With DFT-r2SCAN, we obtain for TiGeO₄ in Cmmm (remark: doubtful: two programs disagree under PBEsol) a mean lattice thermal conductivity at 300 K of 23.91 W/(m K) and a mean lattice thermal conductivity at 300 K with a single isotope of each element of 24.38 W/(m K).

Calculations on BaTiWO6 in P312 with DFT-HSE06 (remark: without LO-TO splitting) yield a highest zone-center phonon frequency of 826 cm-1.